DFT results

Task: estimate the r²SCAN result for a native carbon interstitial complexed with sulfur on the carbon site in 4H-SiC (space group P6_3mc) (quasi-cubic (k) C site, total magnetic moment 1 μB for q = +3 and 0 μB for q = +2, metastable configuration for q = +2) (remark: the pair isn't bound at some charges; such values missed their lab check).
Answer: free-to-bound emission linewidth at 0 K (electron capture in charge state +3) 0.28 eV

Q: What does r2SCAN molecular dynamics give for the recoil ejection of SiO from the surface of Si0.5Ge0.5(100)-(2×1) with one H per dimer atom plus 6.5 additional O per nm² (kick away from the surface along its normal, on SiO as a whole incl. bridging ligands, 1 Si-Ge, 2 Si-O and 1 O-Si anchoring bonds, Si 2.45 Å below the topmost atom, 1.22 nm² cell, 0 K) (remark: not checked against measurements)?
A: The residual outward E_trans of escaped SiO (est., E_recoil = 17.73 eV) is 1.04 eV.

Q: What does r2SCAN ΔSCF on r2SCAN+rVV10 geometries give for a Cl atom (bonded to Mo) of intact adsorbed MoO2Cl2 on hydroxylated anatase TiO2(001) surface (4.7 terminal OH/nm²) (surface concentration Γ = 0.78 nm⁻²) (remark: its lab check passed, but had no case like this; the real surface's full reconstruction is left out)?
A: The Cl 2p3/2 binding energy (referenced to the vacuum level of the adsorbate-free surface, calibrated to one measured line) is 204.96 eV.

Task: estimate the PBEsol ΔSCF on r2SCAN+rVV10 geometries result for a C atom (bonded to N and 3 C; one of 2 alike) of intact adsorbed W(NtBu)2(NMe2)2 on bare Ru(0001) (coverage 0.63 per nm²) (remark: not checked against measurements; partly dissociated, with a bond stretched by over 18%; at best metastable, as a reacted form is lower).
Answer: core-level C 1s binding-energy shift (relative to C bonded to N and 3 C in gaseous W(NtBu)2(NMe2)2, after adding the adsorbate-free surface's work function) -0.19 eV

Task: estimate the harmonic transition-state theory on optB88-vdW//rev-vdW-DF2 result for the reaction H2* → 2 H* on Al/Ir-terminated IrAl(110) precovered with 3.9 Al per nm² (1.02 nm² surface supercell) (remark: the same calculation in rev-vdW-DF2 missed its lab check on clean surfaces' barriers).
Answer: log10 k_fwd (s⁻¹) at 200 °C -2.1, log10 k_fwd (s⁻¹) at 300 °C 0.0, log10 k_fwd (s⁻¹) at 400 °C 1.4, log10 of the site-normalized backward rate constant in s⁻¹ at unit coverages, 300 °C -8.2 and log10 of the probability of reaction per surface impingement from the gas at 300 °C -11.7

Q: What does r²SCAN give for diffusion of the pair of substitutional As and a vacancy on Si sites along the Σ3 (111)[1-10] symmetric tilt grain boundary in diamond-cubic Si (charge state q = 0) (remark: not checked against measurements)?
A: The migration barrier E_m, [1-10] direction is 1.17 eV, the migration barrier E_m, [11-2] direction is 1.17 eV, the lowest-direction migration energy relative to bulk is 0.03 eV and the migration barrier in the easiest direction minus the bulk's, plus the segregation energy is -0.09 eV.

Q: What does r²SCAN give for Mo diffusion in bulk Cu (remark: this method missed its lab check)?
A: The activation energy of diffusion, E_a, with any defect formation energy included is 1.97 eV.

Q: What does r²SCAN give for a 2H-decorated Si vacancy near the HfO2/Si(001) interface (3.1 Å deep in Si, interface 1, top HfO2/Si(001) interface) (remark: one site in one model; one charge is only metastable; the passivant doesn't stay bonded at the defect; includes a wider rearrangement of the stack; its rebonding leaves an atom further out short of a bond; its depth differs with its charge; the same calculation in HSE06 missed its lab check)?
A: The defect level (+4/0) above E_V of silicon is -0.07 eV.